formula, symmetry, case, functional, bulk modulus [GPa]
Au₅PtRuFe, Pmm2, -, r²SCAN, 172
V₆HfP₄, P-6m2, at the lattice parameters of HfCr₆P₄, GGA-PBEsol, 297